First-principles data

Nb2GaC MAX phase; rVV10; enthalpy of formation -0.52 eV per atom
VNO in P21/c; DFT-PBEsol; enthalpy of formation -1.44 eV per atom
tetragonal BaGeN2 in P4/nmm; DFT (r2SCAN) (remark: doubtful); enthalpy of formation -0.38 eV per atom
tetragonal ZrNb2CN2 in I4mm; DFT (LDA) (remark: doubtful: it includes the strain energy of another functional's geometry); enthalpy of formation -1.39 eV per atom
Ga5Al2PAs6 in R3m; TM (remark: doubtful: it includes the strain energy of another functional's geometry); enthalpy of formation -0.34 eV per atom
rhombohedral BaAsO3 in R3m; DFT (r2SCAN); enthalpy of formation -2.00 eV per atom
tetragonal HfZr3W4N4 in I4mm; DFT (LDA) (remark: doubtful: it includes the strain energy of another functional's geometry); enthalpy of formation -1.37 eV per atom
hexagonal GdIr in P63/mmc; PET-OMat-S (machine-learned potential); enthalpy of formation -0.73 eV per atom
tetragonal Sc2Ta3TiFe6 in I4mm; PET-OMat-S (machine-learned potential); enthalpy of formation -0.25 eV per atom
hexagonal V3Cu4 in P6/mmm; PET-MAD-S 1.6 (machine-learned potential); enthalpy of formation 0.32 eV per atom
triclinic CuAg3Ge2S4Te2 in P1; DFT-PBEsol; enthalpy of formation -0.19 eV per atom
Ca2Co2O5 in Ima2; hybrid DFT (HSE06) (remark: not the ground state; doubtful: it includes the strain energy of another functional's geometry); enthalpy of formation -2.08 eV per atom